- In5AlPSb5 (space group P1, no. 1), V_In× (site 5 of 5), 36-atom cell, from the pure elements: PBEsol (remark: doubtful) formation energy E_f 1.81 eV
- hafnium tantalum carbide (Hf5Ta2C7) (space group P-1, no. 2), Ta_Hf× (site 2 of 3), 28-atom cell, from the pure elements: r2SCAN formation energy E_f 0.82 eV
- scandium cobalt silicide (Sc2Co2Si) (space group Immm, no. 71), (1 0 0) face, 5.6 Å film: LDA (remark: doubtful: it includes the strain energy of another functional's geometry) specific surface energy 2.12 J/m2
- strontium calcium oxide (SrCaO2) (space group I41/amd, no. 141): LDA (remark: doubtful: it includes the strain energy of another functional's geometry) formation energy per atom -3.15 eV per atom
- intermetallic SrCd2 (space group Imma, no. 74): r²SCAN+D3(BJ)-ATM formation energy per atom -0.38 eV per atom
- SrCrF4 (space group I4/mcm), neutral Cr-on-Sr antisite, 24-atom cell: AM05+U net μ_spin per cell 20 μ_B, largest single-site spin moment (m_max) 3.783 μ_B
- In2Al4AsSb5 (space group P1, no. 1): TM computed largest spacing between adjacent energy levels near the Fermi level 0.543 eV, computed E_LUMO − E_HOMO 0.543 eV
- V5B2C (space group I4/mcm, no. 140), Ti_V (8-fold site), 10% Ti: HSE06 near-Fermi-level density of states (DOS, window half-width ≈ 0.4 eV) 0.359 states/eV per atom